Calculated properties

Compound; Symmetry; Functional; Calculated E_gap [eV]
K2TcO4; C2/m, monoclinic; HSE06; 2.0
RbTlCu2Cl4; I222, orthorhombic; HSE06; 4.0
RbCeS2; R-3m, rhombohedral; HSE06; 3.0
K3Ag2MnBr9; P-3m1, trigonal; HSE06; 0.0
RbK2Br3; P-3m1, trigonal; HSE06; 5.6
CuSc6S4; Cmcm, orthorhombic; HSE06; 0.0
GdBO3; C2/c; r2SCAN; 4.9
GaSF; Pnnm, orthorhombic; HSE06; 4.4